Calculated properties

Task: estimate the DFT (LDA) result for La4SiGeBr4 (space group P2/m, no. 10).
Answer: theoretical minimum vertical band gap 0.221 eV

Q: What does r2SCANh give for Cs2CaMn2Te4 (space group C2/m)?
A: The theoretical band gap is 2.83 eV.